Formula	Space group	Case	Method	Remark	Result
zircon (ZrSiO₄)	-	Vac_Si-P_Si, in the q = -3 charge state	DFT (r2SCAN)	such values missed their lab check	initial-state O 1s binding-energy shift from the perfect crystal (one atom 1.8 Å from the defect's centre) 0.08 eV; initial-state O 1s binding-energy shift from the perfect crystal (one atom 1.9 Å from the defect's centre) -2.31 eV; initial-state O 1s binding-energy shift from the perfect crystal (mean over 2 atoms 2.1 Å from the defect's centre) 0.09 eV; initial-state O 1s binding-energy shift from the perfect crystal (mean over 2 atoms 2.2 Å from the defect's centre) -2.34 eV; initial-state O 1s binding-energy shift from the perfect crystal (one atom 3.3 Å from the defect's centre) 0.21 eV; initial-state O 1s binding-energy shift from the perfect crystal (one atom 3.5 Å from the defect's centre) -2.33 eV
rhombohedral perovskite lanthanum aluminum oxide	-	Vac_Al-Hf_Al, in the q = -2 charge state	DFT (r2SCAN)	such values missed their lab check	initial-state O 1s binding-energy shift from the perfect crystal (one atom 4.0 Å from the defect's centre) -0.87 eV
alpha-aluminium oxide	R3̄c	Si_Al-Hf_Al, in the q = -2 charge state	DFT (r2SCAN)	such values missed their lab check	initial-state O 1s binding-energy shift from the perfect crystal (mean over 3 atoms 2.0 Å from the defect's centre) -1.41 eV; initial-state O 1s binding-energy shift from the perfect crystal (mean over 3 atoms 2.5 Å from the defect's centre) -0.77 eV; initial-state O 1s binding-energy shift from the perfect crystal (mean over 3 atoms 3.3 Å from the defect's centre) -1.00 eV; initial-state O 1s binding-energy shift from the perfect crystal (one atom 4.2 Å from the defect's centre) -0.35 eV; initial-state O 1s binding-energy shift from the perfect crystal (mean over 3 atoms 6.1 Å from the defect's centre) -1.32 eV
monoclinic zirconium oxide	-	La_Zr-Hf_Zr, in the q = -1 charge state	DFT (r2SCAN)	such values missed their lab check	initial-state O 1s binding-energy shift from the perfect crystal (one atom 3.1 Å from the defect's centre) -0.39 eV; initial-state O 1s binding-energy shift from the perfect crystal (one atom 3.5 Å from the defect's centre) -0.51 eV; initial-state O 1s binding-energy shift from the perfect crystal (one atom 3.9 Å from the defect's centre) -0.18 eV; initial-state O 1s binding-energy shift from the perfect crystal (one atom 4.0 Å from the defect's centre) -0.13 eV; initial-state O 1s binding-energy shift from the perfect crystal (mean over 2 atoms 4.1 Å from the defect's centre) -0.41 eV; initial-state O 1s binding-energy shift from the perfect crystal (one atom 4.8 Å from the defect's centre) -0.38 eV
monoclinic hafnium dioxide	P2₁/c	Nᵢ-Nb_Hf, net charge 0, at the O lattice position having 3 Hf atoms 2.04 to 2.14 Å away	DFT (r2SCAN)	such values missed their lab check	initial-state O 1s binding-energy shift from the perfect crystal (one atom 1.0 Å from the defect's centre) 1.66 eV; initial-state O 1s binding-energy shift from the perfect crystal (one atom 2.2 Å from the defect's centre, the lower in value of 2 sorts there) -0.07 eV; initial-state O 1s binding-energy shift from the perfect crystal (one atom 2.2 Å from the defect's centre, the higher in value of 2 sorts there) 0.44 eV; initial-state O 1s binding-energy shift from the perfect crystal (one atom 2.6 Å from the defect's centre) 0.19 eV; initial-state O 1s binding-energy shift from the perfect crystal (one atom 2.7 Å from the defect's centre) 0.18 eV; initial-state O 1s binding-energy shift from the perfect crystal (one atom 2.9 Å from the defect's centre) 0.21 eV
cuprite dicopper oxide	-	N_O-Cl_O, in the q = 0 charge state	DFT (r2SCAN)	such values missed their lab check	initial-state O 1s binding-energy shift from the perfect crystal (one atom 2.3 Å from the defect's centre) -0.34 eV; initial-state O 1s binding-energy shift from the perfect crystal (one atom 4.7 Å from the defect's centre) -0.17 eV
cubic yttrium(III) oxide	-	Ge_Y-Ca_Y, net charge 0, at the Y lattice position having 6 O atoms 2.25 to 2.33 Å away	DFT (r2SCAN)	such values missed their lab check	initial-state O 1s binding-energy shift from the perfect crystal (one atom 1.0 Å from the defect's centre) 0.82 eV; initial-state O 1s binding-energy shift from the perfect crystal (one atom 2.6 Å from the defect's centre) 1.01 eV; initial-state O 1s binding-energy shift from the perfect crystal (one atom 2.7 Å from the defect's centre, the lower in value of 2 sorts there) -0.26 eV; initial-state O 1s binding-energy shift from the perfect crystal (one atom 2.7 Å from the defect's centre, the higher in value of 2 sorts there) 1.01 eV; initial-state O 1s binding-energy shift from the perfect crystal (one atom 2.9 Å from the defect's centre) -0.31 eV; initial-state O 1s binding-energy shift from the perfect crystal (one atom 3.0 Å from the defect's centre) -0.22 eV
HfZrO₄ (hafnium zirconate)	Pc	Ga_Hf-Ga_Hf, ferroelectric orthorhombic phase with alternating (001) planes of Hf and Zr, q = -2	DFT (r2SCAN)	such values missed their lab check	initial-state O 1s binding-energy shift from the perfect crystal (one atom 4.9 Å from the defect's centre) -0.17 eV
cubic scandium(III) oxide	Ia3̄	Vac_O-Mg_Sc, defect charge -1, at the Sc position coordinated by 6 oxygen atoms at 2.12 Å	DFT (r2SCAN)	such values missed their lab check	initial-state O 1s binding-energy shift from the perfect crystal (mean over 2 atoms 2.2 Å from the defect's centre) -0.45 eV; initial-state O 1s binding-energy shift from the perfect crystal (mean over 2 atoms 2.5 Å from the defect's centre) -0.53 eV; initial-state O 1s binding-energy shift from the perfect crystal (one atom 3.2 Å from the defect's centre, the lower in value of 2 sorts there) -0.53 eV; initial-state O 1s binding-energy shift from the perfect crystal (one atom 3.2 Å from the defect's centre, the higher in value of 2 sorts there) -0.15 eV; initial-state O 1s binding-energy shift from the perfect crystal (one atom 3.3 Å from the defect's centre) -0.20 eV; initial-state O 1s binding-energy shift from the perfect crystal (one atom 3.4 Å from the defect's centre) -0.20 eV
β-gallia	C2/m	Cl_O-Ca_Ga, defect charge 0, 6-fold Ga site (Ga–O 1.94–2.07 Å) and 3-fold O site (O–Ga 1.84–1.94 Å)	DFT (r2SCAN)	such values missed their lab check	initial-state O 1s binding-energy shift from the perfect crystal (one atom 3.4 Å from the defect's centre) -0.54 eV; initial-state O 1s binding-energy shift from the perfect crystal (one atom 3.8 Å from the defect's centre, the lower in value of 2 sorts there) 0.08 eV; initial-state O 1s binding-energy shift from the perfect crystal (one atom 3.8 Å from the defect's centre, the higher in value of 2 sorts there) 0.31 eV; initial-state O 1s binding-energy shift from the perfect crystal (one atom 3.9 Å from the defect's centre, the lower in value of 2 sorts there) -0.12 eV; initial-state O 1s binding-energy shift from the perfect crystal (one atom 3.9 Å from the defect's centre, the higher in value of 2 sorts there) 0.23 eV
hexagonal lanthanum(III) oxide	-	Oᵢ-Hf_La, defect charge +1, at the O position coordinated by 6 lanthanum atoms at 2.73 Å	DFT (r2SCAN)	such values missed their lab check	initial-state O 1s binding-energy shift from the perfect crystal (one atom 1.1 Å from the defect's centre) 2.59 eV; initial-state O 1s binding-energy shift from the perfect crystal (one atom 2.0 Å from the defect's centre) 0.34 eV; initial-state O 1s binding-energy shift from the perfect crystal (one atom 2.2 Å from the defect's centre) 0.32 eV; initial-state O 1s binding-energy shift from the perfect crystal (one atom 2.3 Å from the defect's centre) 0.22 eV; initial-state O 1s binding-energy shift from the perfect crystal (one atom 2.4 Å from the defect's centre) 2.58 eV; initial-state O 1s binding-energy shift from the perfect crystal (one atom 2.9 Å from the defect's centre) 0.40 eV
HfSiO₄ (hafnium(IV) silicate)	I4₁/amd	Vac_O-F_O, in the q = -1 charge state	DFT (r2SCAN)	such values missed their lab check	initial-state O 1s binding-energy shift from the perfect crystal (mean over 2 atoms 3.9 Å from the defect's centre) -0.20 eV; initial-state O 1s binding-energy shift from the perfect crystal (one atom 4.0 Å from the defect's centre) -0.20 eV; initial-state Si 2p binding-energy shift from the perfect crystal (one atom 4.0 Å from the defect's centre) -0.57 eV; initial-state O 1s binding-energy shift from the perfect crystal (mean over 2 atoms 4.2 Å from the defect's centre) -0.69 eV; initial-state O 1s binding-energy shift from the perfect crystal (one atom 4.4 Å from the defect's centre) -0.50 eV; initial-state O 1s binding-energy shift from the perfect crystal (one atom 5.8 Å from the defect's centre) -0.86 eV
argutite (germanium oxide)	-	F_O-Al_Ge, in the q = 0 charge state	DFT (r2SCAN)	such values missed their lab check	initial-state O 1s binding-energy shift from the perfect crystal (one atom 1.9 Å from the defect's centre) -0.28 eV; initial-state O 1s binding-energy shift from the perfect crystal (mean over 2 atoms 2.1 Å from the defect's centre) -0.46 eV; initial-state O 1s binding-energy shift from the perfect crystal (one atom 2.2 Å from the defect's centre) -0.60 eV; initial-state Ge 2p binding-energy shift from the perfect crystal (one atom 2.3 Å from the defect's centre) 0.34 eV; initial-state O 1s binding-energy shift from the perfect crystal (one atom 2.8 Å from the defect's centre) -0.59 eV; initial-state Ge 2p binding-energy shift from the perfect crystal (one atom 2.8 Å from the defect's centre) 0.34 eV
bixbyite indium sesquioxide	-	Ti_In-Si_In, net charge +2, at the In lattice position having 6 O atoms 2.13 to 2.23 Å away	DFT (r2SCAN)	such values missed their lab check	initial-state O 1s binding-energy shift from the perfect crystal (one atom 1.1 Å from the defect's centre) 0.94 eV; initial-state O 1s binding-energy shift from the perfect crystal (one atom 1.6 Å from the defect's centre) 0.59 eV; initial-state O 1s binding-energy shift from the perfect crystal (one atom 2.3 Å from the defect's centre) 0.84 eV; initial-state O 1s binding-energy shift from the perfect crystal (one atom 2.5 Å from the defect's centre) 0.82 eV; initial-state O 1s binding-energy shift from the perfect crystal (one atom 2.7 Å from the defect's centre) 0.87 eV; initial-state O 1s binding-energy shift from the perfect crystal (one atom 2.8 Å from the defect's centre) 0.77 eV